DFT results

Formula  Space group  Case  Functional  Remark  Substitution energy E_sub [eV]
CaCu2O3  Pmmn  Sc on the Ca site, 1 in 8  r²SCAN+SOC  doubtful: it includes the strain energy of another functional's geometry  -1.90
Mg2Pb2S3Se  Pm  Cl on the S site (site 3 of 3), 1 in 12  r²SCAN+rVV10  -  0.31
MgLaNO  Pca21  Sb substituting for Mg, 1 in 8  AM05  doubtful: it includes the strain energy of another functional's geometry  4.68
Ni3Sn-type Mn3Sn  -  In on the Sn site, 1 in 6  DFT-PBEsol  -  0.74
TiVInC  P-3m1  Zn on the In site, 1 in 8  DFT (LDA)  doubtful: it includes the strain energy of another functional's geometry  0.25
ScAl2  P63/mmc  Y on the Sc site, 1 in 12  DFT-PBEsol  -  -0.06
HgCN2  P21/c  Sb on the Hg site, 1 in 8  DFT-HSE06  doubtful: it includes the strain energy of another functional's geometry  1.17
rhombohedral perovskite BiAlO3  -  Cu on the Bi site, 1 in 8  DFT-PBEsol  -  3.83
α-TeO2  P41212  Cu substituting for Te, 1 in 16  MS0  doubtful: it includes the strain energy of another functional's geometry  3.47
Sc4Sb2AsTe  P2/m  Ge on the As site, 1 in 4  DFT-r2SCAN  -  1.22
Rb2KAu3Bi2  R-3m  Te on the Bi site, 1 in 8  DFT-HSE06  doubtful  -0.21
Ti13Nb3  Amm2  Hf on the Ti site (site 1 of 7), 1 in 26  PET-OMAD-S (machine-learned potential)  doubtful: it relaxed to a cell whose proportions differ from the given one's by over 8%  0.21
MgVO3  Cmcm  In substituting for V, 1 in 6  DFT-r2SCAN  -  4.51
CuSnSb  F-43m  Zn on the Cu site, 1 in 8  r²SCAN+rVV10  doubtful  0.42
InGa5AlSb7  Cm  Sn on the Sb site (site 4 of 7), 1 in 21  MACE-MPA-0 (machine-learned potential)  -  0.42
SrRh6Sb3As  P-6m2  Ni substituting for Rh (11-fold site), 1 in 18  WC  doubtful: it includes the strain energy of another functional's geometry  0.68
Sr4CaB3N6  Im-3m  C on the N site, 1 in 12  DFT-r2SCAN  -  1.21
Sr6AgCu  P-31c  Cd on the Ag site, 1 in 4  DFT-PBEsol  -  0.25
pyrite-type PbO2  -  Ir on the Pb site, 1 in 8  vdW-DF-C09  doubtful: it includes the strain energy of another functional's geometry  -0.38
4H-Ag  P63/mmc  Cu substituting for Ag (site 2 of 2), 1 in 36  r²SCAN+SOC  -  0.42
NaSe2  I-42d  Sr on the Na site (site 1 of 2), 1 in 16  DFT (LDA)  doubtful: it includes the strain energy of another functional's geometry  -1.72
La2Pt3AgGe4  C222  Ga on the Ge site (site 3 of 3), 1 in 12  r²SCAN+SOC  doubtful: it includes the strain energy of another functional's geometry  0.03
ScAgZn2  Fm-3m  La on the Sc site, 1 in 8  SOGGA11  -  0.34
Rh2CuAl8  C2/m  Ge on the Al site (13-fold site), 1 in 24  DFT-r2SCAN  -  0.57